First-principles data

Within DFT (r2SCAN), the (210) surface of LiNi2Al (Fm-3m) is found to have a surface energy of 1.88 J/m².
Within r2SCAN+rVV10, the (0001) surface of Li3Pb2Lu3Te8 (R-3m) (remark: may be polar) is found to have a surface energy of 0.56 J/m².